Calculated properties

Task: estimate the rMS-RPBEl result for Sr2PtLi (R3m, #160) (remark: doubtful).
Answer: avg. Fermi velocity v_F 4.338 10⁵ m/s

Task: estimate the TASK result for NiAs-type titanium monosulphide (at 3 GPa).
Answer: avg. Fermi velocity v_F 2.809 10⁵ m/s

Task: estimate the PBEsol result for CdZr2Mo (P4/mmm, #123) (remark: doubtful).
Answer: avg. Fermi velocity v_F 3.615 10⁵ m/s

Task: estimate the PBEsol result for AuCu3-type YSn3 (Pm-3m).
Answer: avg. Fermi velocity v_F 7.197 10⁵ m/s

Q: What does PBEsol give for L12 lanthanum tristannide?
A: The avg. Fermi velocity v_F is 6.265 10⁵ m/s.

Q: What does rVV10 give for AgCuAuSn (Pmmm) (remark: doubtful)?
A: The avg. Fermi velocity v_F is 10.69 10⁵ m/s.

Task: estimate the PBEsol result for WCo2Ni (P4/mmm, #123) (-1.2% uniaxial strain along [001]).
Answer: avg. Fermi velocity v_F 2.374 10⁵ m/s, strain energy 1.406 meV per atom and axial stress under uniaxial loading (tensile positive) -3.170 GPa

Task: estimate the LDA result for L12 FePd3 (Pm-3m) (at 2.5 GPa) (remark: doubtful).
Answer: avg. Fermi velocity v_F 2.467 10⁵ m/s